Calculated properties

With r²SCAN, we obtain for tetragonal C2 Ni1 U2 in I4/mmm a V/N of 14.6 Å3/atom.